Within r²SCAN, H in an interstitial position (H_{i}) in Al4CaTi (space group P4/nmm) is found to have a binding energy of a single interstitial H atom of 0.87 eV, a lattice volume expansion due to a single hydrogen interstitial of -8.8 Å3 and a change in total magnetization of the cell upon insertion of one H atom of 0.00 Bohr magnetons.